DFT results

At the r²SCAN on HSE06 geometries level, Mn on Ga's site next to a vacancy of N in wurtzite GaN (P63mc) (charge +1, spin 2, about Cs symmetry, nucleus: Ga with 4 N at 1.93 to 1.98 Å, 3.12 Å from the atom with the most spin, mean of 2 alike) (remark: the isotropic part lacks core polarization; in a test radical the isotropic part was over 25% off the all-electron value) shows an isotropic ⁶⁹Ga hyperfine coupling a of 10.5 MHz and an axial ⁶⁹Ga hyperfine coupling b (A∥ = a + 2b) of 0.62 MHz.
According to DD-PBE0 on HSE06 geometries, the (Liᵢ–Zn_{Ga}) defect complex in β-Ga₂O₃ (C2/m, #12) (charge +1, spin 1/2, on the Ga site with 4 O at a mean 1.84 Å, about C1 symmetry, nucleus: Ga with 6 O at 1.92 to 2.08 Å, 2.01 Å from the atom with the most spin) (remark: the isotropic part lacks core polarization) has an isotropic ⁶⁹Ga hyperfine coupling a of -49.3 MHz and an axial ⁶⁹Ga hyperfine coupling b (A∥ = a + 2b) of -0.19 MHz.